With r²SCAN, we obtain for tungsten phosphide in Fm-3m, No. 225 (remark: doubtful: it includes the strain energy of another functional's geometry) a relative energy E_rel vs. the WC-type polymorph of 854.3 meV per atom.